Crystal & Space group & Case & Functional & Remark & Result \\
\hline
gas-phase protonolysis Zr(N(CH$_{3}$)$_{2}$)4 + N$_{2}$H$_{4}$ → Zr(N(CH$_{3}$)$_{2}$)3(NH$_{2}$NH) + HN(CH$_{3}$)$_{2}$ & - & - & ωB97M-V//ωB97X-D3(BJ) & this method missed its lab check on activation energies & activation enthalpy at 298 K (from separated reactants, singlet path) -22.0 kJ/mol \\
transition state of the gas-phase abstraction Rh(MeCp)(chd) + O → Rh(cyclo[CH2CHCHCHCHCH])(MeCp) + OH & - & triplet path; chd: 1,3-cyclohexadiene & ωB97X-D3(BJ) & - & C-H distance (breaking bond) 1.27 Å; C-H Mayer bond order (breaking bond) 0.60; O-H distance (forming bond) 1.28 Å; O-H Mayer bond order (forming bond) 0.39 \\
zirconium disilicide & Cmcm & Na$_{Zr}$ & r2SCAN meta-GGA & - & Bader charge of Na 0.79 e; magnetic moment of Na 0 μB; relaxation volume 3.3 Å³; shortest Na-Si distance 2.72 Å \\
polar orthorhombic (Pca21) HfO$_{2}$ with Gd on 6.25% of the cation sites and compensating vacancies on 1.56% of the O sites & - & Hf$_{30}$Gd$_{2}$O$_{63}$ SQS (one configuration), (111) film strained biaxially by 0%, collective polarization reversal, anions crossing the cation planes, Pbcm-mediated & DFT (PBEsol) & the same calculation in r2SCAN+rVV10 missed its lab check; real films switch at far lower fields & intrinsic coercive field from the path's steepest slope (forward) 18.8 MV/cm; intrinsic coercive field from the path's steepest slope (backward) 18.5 MV/cm \\